At the SevenNet-0 (machine-learned potential) level, half-Heusler MnNiAs shows a longitudinal speed of sound in a polycrystal of 4.177 km/s, a transverse speed of sound in a polycrystal of 1.965 km/s and an elastic Debye temperature of 270.2 K.
At the SevenNet-l3i5 (machine-learned potential) level, cubic CdO [Fm-3m] shows a longitudinal speed of sound in a polycrystal of 4.859 km/s, a transverse speed of sound in a polycrystal of 2.328 km/s and an elastic Debye temperature of 325.7 K. As measured, it has a Debye temperature of 255 K (NaCl structure, diffraction, neutral-atom scattering factors, X-ray Debye-Waller factors).